Simulation summary

According to r2SCAN, La2NiSnO6 (space group P4/mmm) (at 6 GPa) has a volume of 12.4 Å³ per atom.
According to LDA, TiPd2 (space group I4/mmm, #139) has a density of states within about 0.2 eV of the Fermi level of 0.716 states/eV per atom and a mean Fermi velocity of 3.186 10⁵ m/s.
According to WC, SrTaNO2 (space group Pmc21, #26) (uniaxial strain ε = -2% along [010]) has a mean electron effective mass of 0.65 electron masses.
At the PET-MAD-S 1.6 (machine-learned potential) level, LiAg2BiCl6 (space group R3) shows a lowest optical phonon at the zone centre (negative if imaginary) of 37.53 cm⁻¹.
At the r2SCAN level, Ta3TiMn8In4 (space group Pm-3m, #221) (remark: doubtful) shows a density of states within about 0.4 eV of the Fermi level of 0.611 states/eV per atom, a spin polarisation near the Fermi level of -22.42 % and a largest spin moment on one atom of 3.494 μB.
According to ωB97X, MgCdZn2Te4 (space group Amm2) has a calculated band gap of 6.21 eV.
According to PET-OMat-S (machine-learned potential), Hf6RuTeSe (space group P-6) has a volume of 20.4 Å³ per atom.
At the SevenNet-0 (machine-learned potential) level, Ba2CaNbS6 (space group C2/m, #12) shows a lowest optical phonon at the zone centre (negative if imaginary) of 39.93 cm⁻¹.